| Crystal | Space group | System | Method | Remark | Result |
|---|---|---|---|---|---|
| InAs | F-43m, cubic | under negative hydrostatic pressure | PBEsol | - | hydrostatic tensile stress (at 0.8% mean linear strain) 1.25 GPa; hydrostatic tensile stress (at 2% mean linear strain) 2.87 GPa; hydrostatic tensile stress (at 4% mean linear strain) 4.94 GPa; hydrostatic tensile stress (at 6% mean linear strain) 6.39 GPa; hydrostatic tensile stress (at 8% mean linear strain) 7.37 GPa; hydrostatic tensile stress (at 10% mean linear strain) 7.96 GPa |
| Al3Sc | Pm-3m, cubic | L1_2 structure, under hydrostatic tension | RPBE | - | hydrostatic tensile stress (at 0.8% mean linear strain) 1.89 GPa; hydrostatic tensile stress (at 2% mean linear strain) 4.35 GPa; hydrostatic tensile stress (at 4% mean linear strain) 7.60 GPa; hydrostatic tensile stress (at 6% mean linear strain) 9.94 GPa; hydrostatic tensile stress (at 8% mean linear strain) 11.5 GPa; hydrostatic tensile stress (at 10% mean linear strain) 12.5 GPa |
| Co | P6_3/mmc, hexagonal | under negative hydrostatic pressure | PBEsol | past the first instability in PBEsol | hydrostatic tensile stress (at 8% mean linear strain) 32.3 GPa; hydrostatic tensile stress (at 10% mean linear strain) 35.1 GPa; hydrostatic tensile stress (at 12% mean linear strain) 36.6 GPa; hydrostatic tensile stress (at 14% mean linear strain) 37.3 GPa; hydrostatic tensile stress (at 16% mean linear strain) 37.2 GPa; hydrostatic tensile stress (at 18% mean linear strain) 36.7 GPa |